| compound | space group | method | min[E_VB1(k) − E_VB2(k)] for the top two valence bands near the VBM [eV] | mh* along the lightest direction [mₑ] | highest hole effective mass in any crystal direction [mₑ] | vertical energy spacing from the valence band edge to the next band below [eV] |
|---|---|---|---|---|---|---|
| PoO₂ | P-3m1, #164 | r2SCAN+D4 | 1.41 | 1.05 | 4.06 | 1.48 |